According to r2SCAN+rVV10, platinum dibismuthide [Pbca] has a worst-axis resistivity scaling figure of merit ρ0 × λ of 43.5 ×10⁻¹⁶ Ω m². At the r2SCAN+U level, Rb3Ag2FeF9 [P-3m1] shows a worst-axis resistivity scaling figure of merit ρ0 × λ of 198 ×10⁻¹⁶ Ω m² and a spin polarization P of the electric current of 100 %. According to r²SCAN, Zr2Mn3Ni4 [C2/m] has a worst-axis resistivity scaling figure of merit ρ0 × λ of 35.1 ×10⁻¹⁶ Ω m². At the r²SCAN level, V2Co9Ga [P4/mmm] shows a worst-axis resistivity scaling figure of merit ρ0 × λ of 40.3 ×10⁻¹⁶ Ω m² and a spin polarization P of the electric current of -38 %. According to r²SCAN, SrNiZn2Ga [P4/mmm] has a worst-axis resistivity scaling figure of merit ρ0 × λ of 18.4 ×10⁻¹⁶ Ω m² and a spin polarization P of the electric current of 5 %. According to r²SCAN, CaPtBi [P6_3mc] has a worst-axis resistivity scaling figure of merit ρ0 × λ of 17.5 ×10⁻¹⁶ Ω m². According to r²SCAN, Zr5Mn [Cmmm] has a worst-axis resistivity scaling figure of merit ρ0 × λ of 23.3 ×10⁻¹⁶ Ω m². At the r²SCAN level, ScZrCSe [P-3m1] shows a worst-axis resistivity scaling figure of merit ρ0 × λ of 438 ×10⁻¹⁶ Ω m². According to r²SCAN, ZrIr2Si2 [P4/nmm] has a worst-axis resistivity scaling figure of merit ρ0 × λ of 22.0 ×10⁻¹⁶ Ω m². At the r²SCAN level, Sr3Ta2O7 [I4/mmm] shows a worst-axis resistivity scaling figure of merit ρ0 × λ of 298 ×10⁻¹⁶ Ω m². According to r²SCAN, BaGdB12 [P4/mmm] has a worst-axis resistivity scaling figure of merit ρ0 × λ of 52.6 ×10⁻¹⁶ Ω m². According to r²SCAN, Pd5AgZn6 [Cmmm] has a worst-axis resistivity scaling figure of merit ρ0 × λ of 15.5 ×10⁻¹⁶ Ω m². According to r²SCAN, ScTiPt6 [P4/mmm] has a worst-axis resistivity scaling figure of merit ρ0 × λ of 20.6 ×10⁻¹⁶ Ω m². According to r2SCAN+rVV10, Ca3Sn4Te8 [C2/m] has a worst-axis resistivity scaling figure of merit ρ0 × λ of 88.7 ×10⁻¹⁶ Ω m². At the r²SCAN level, La3Mg3Ir2Au [P-62m] shows a worst-axis resistivity scaling figure of merit ρ0 × λ of 28.8 ×10⁻¹⁶ Ω m². According to r²SCAN, Mg2Pb [Pnma] has a worst-axis resistivity scaling figure of merit ρ0 × λ of 38.4 ×10⁻¹⁶ Ω m². According to r²SCAN, La2Co5Ni5 [Pmmm] has a worst-axis resistivity scaling figure of merit ρ0 × λ of 18.6 ×10⁻¹⁶ Ω m² and a spin polarization P of the electric current of 45 %. According to r²SCAN, Sc3IrPd2Al3 [P-62m] has a worst-axis resistivity scaling figure of merit ρ0 × λ of 30.5 ×10⁻¹⁶ Ω m². According to r²SCAN, La5Ga2Sn2 [Cmce] has a worst-axis resistivity scaling figure of merit ρ0 × λ of 87.5 ×10⁻¹⁶ Ω m². According to r²SCAN, Ta3FeB7 [Cmcm] has a worst-axis resistivity scaling figure of merit ρ0 × λ of 22.3 ×10⁻¹⁶ Ω m². At the r²SCAN level, WRu2P [P4/mmm] shows a worst-axis resistivity scaling figure of merit ρ0 × λ of 10.6 ×10⁻¹⁶ Ω m². According to r²SCAN, ScWRh6 [P4/mmm] has a worst-axis resistivity scaling figure of merit ρ0 × λ of 10.4 ×10⁻¹⁶ Ω m². According to r²SCAN, Sr2Pt4CuAs3 [P-4m2] has a worst-axis resistivity scaling figure of merit ρ0 × λ of 26.7 ×10⁻¹⁶ Ω m². According to r²SCAN, Hf2NiAu3 [P4mm] has a worst-axis resistivity scaling figure of merit ρ0 × λ of 202 ×10⁻¹⁶ Ω m².